wurtzite aluminum nitride (P6_3mc), (Be_Al–Ca_Al) defect complex, ground-state structure at each charge state q / DD-r2SCAN (remark: not checked against measurements) / P_min (q = -1, E_F at VBM), lowest principal value of the elastic dipole tensor P_ij (P > 0 for expansion) 2.4 eV / intermediate principal value of the force dipole tensor (elastic dipole, positive for dilation of the crystal) in the -1 charge state, E_F at the valence band top 14.0 eV / highest elastic dipole principal value for the defect with charge -1, Fermi level at the top of the valence band (expansion positive) 16.2 eV
beta-gallium(III) oxide (C2/m), (Be_Ga–Ti_Ga) defect complex, ground-state structure at each charge state q / HSE06 hybrid DFT (remark: the supercell may bias an open shell's anisotropy; not checked against measurements) / P_min (q = +1, E_F at VBM), lowest principal value of the elastic dipole tensor P_ij (P > 0 for expansion) -7.7 eV / intermediate principal value of the force dipole tensor (elastic dipole, positive for dilation of the crystal) in the +1 charge state, E_F at the valence band top -7.3 eV / highest elastic dipole principal value for the defect with charge +1, Fermi level at the top of the valence band (expansion positive) -3.3 eV
wurtzite ZnO (P63mc), In on Zn's site next to Na on Zn's site, in its lowest form at each charge / HSE06 hybrid DFT (remark: not checked against measurements) / minimum principal component of the elastic dipole tensor for q = 0 (positive = expansive) 8.9 eV / intermediate eigenvalue of the elastic dipole tensor in charge state 0 (positive for lattice expansion) 11.5 eV / maximum eigenvalue of the elastic dipole tensor P_ij for q = 0 (positive = expansive) 11.7 eV
4H-silicon carbide, (Mg_Si–O_C) defect complex, ground-state structure at each charge state q / HSE06 hybrid DFT (remark: not checked against measurements) / P_min (q = +1, E_F at VBM), lowest principal value of the elastic dipole tensor P_ij (P > 0 for expansion) 2.3 eV / intermediate principal value of the force dipole tensor (elastic dipole, positive for dilation of the crystal) in the +1 charge state, E_F at the valence band top 4.6 eV / highest elastic dipole principal value for the defect with charge +1, Fermi level at the top of the valence band (expansion positive) 11.7 eV
monoclinic HfO2 (P21/c), Ca on Hf's site next to a vacancy of O, in its lowest form at each charge / DD-r2SCAN (remark: not checked against measurements) / minimum principal component of the elastic dipole tensor for q = 0 (positive = expansive) 6.3 eV / intermediate eigenvalue of the elastic dipole tensor in charge state 0 (positive for lattice expansion) 7.6 eV / maximum eigenvalue of the elastic dipole tensor P_ij for q = 0 (positive = expansive) 8.4 eV
Si2N2O (Cmc21), interstitial Pd, in the lowest form on its migration path / r2SCAN meta-GGA (remark: a rival form or path lies close; the supercell may bias an open shell's anisotropy; not checked against measurements) / P_min (q = +1, E_F at VBM), lowest principal value of the elastic dipole tensor P_ij (P > 0 for expansion) -2.9 eV / intermediate principal value of the force dipole tensor (elastic dipole, positive for dilation of the crystal) in the +1 charge state, E_F at the valence band top 0.3 eV / highest elastic dipole principal value for the defect with charge +1, Fermi level at the top of the valence band (expansion positive) 3.4 eV
cubic BAs (F-43m), Be on B's site next to a vacancy of B, in its lowest form at each charge / HSE06 hybrid DFT (remark: the spin is unsure; the pair may not be bound; not checked against measurements) / P_min (q = -2, E_F at VBM), lowest principal value of the elastic dipole tensor P_ij (P > 0 for expansion) -16.1 eV / intermediate principal value of the force dipole tensor (elastic dipole, positive for dilation of the crystal) in the -2 charge state, E_F at the valence band top 10.0 eV / highest elastic dipole principal value for the defect with charge -2, Fermi level at the top of the valence band (expansion positive) 10.7 eV
zinc-blende gallium(III) arsenide (F-43m), (Se_As–Vac_As) defect complex, in the most stable geometry along its diffusion pathway / DFT (PBEsol) (remark: the pair may not be bound; a rival form or path lies close; the same calculation in r2SCAN missed its lab check) / P_min (q = +2, E_F at VBM), lowest principal value of the elastic dipole tensor P_ij (P > 0 for expansion) -7.2 eV / intermediate principal value of the force dipole tensor (elastic dipole, positive for dilation of the crystal) in the +2 charge state, E_F at the valence band top 0.1 eV / highest elastic dipole principal value for the defect with charge +2, Fermi level at the top of the valence band (expansion positive) 2.0 eV
hafnon (hafnium orthosilicate), (F_O–P_Si) defect complex, ground-state structure at each charge state q / r2SCAN meta-GGA (remark: not checked against measurements) / minimum principal component of the elastic dipole tensor for q = 0 (positive = expansive) 0.5 eV / intermediate eigenvalue of the elastic dipole tensor in charge state 0 (positive for lattice expansion) 2.4 eV / maximum eigenvalue of the elastic dipole tensor P_ij for q = 0 (positive = expansive) 8.2 eV
hexagonal gallium(III) nitride, (S_N–H_i) defect complex, ground-state structure at each charge state q / r2SCAN meta-GGA (remark: the pair may not be bound; not checked against measurements) / P_min (q = +2, E_F at VBM), lowest principal value of the elastic dipole tensor P_ij (P > 0 for expansion) 18.4 eV / intermediate principal value of the force dipole tensor (elastic dipole, positive for dilation of the crystal) in the +2 charge state, E_F at the valence band top 21.7 eV / highest elastic dipole principal value for the defect with charge +2, Fermi level at the top of the valence band (expansion positive) 25.3 eV
θ-aluminum oxide, point defect K_i, in the most stable geometry along its diffusion pathway / HSE06 hybrid DFT (remark: not checked against measurements) / P_min (q = +1, E_F at VBM), lowest principal value of the elastic dipole tensor P_ij (P > 0 for expansion) 12.8 eV / intermediate principal value of the force dipole tensor (elastic dipole, positive for dilation of the crystal) in the +1 charge state, E_F at the valence band top 21.9 eV / highest elastic dipole principal value for the defect with charge +1, Fermi level at the top of the valence band (expansion positive) 39.7 eV